Simulation summary

When monoclinic SrCaMgTeO6 in Cm, No. 8 is calculated with DFT-LDA (remark: doubtful: it includes the strain energy of another functional's geometry), the excess enthalpy over a mechanical mixture of C2/m Sr2MgTeO6 and C2/m Ca2MgTeO6 is 9.148 meV per atom.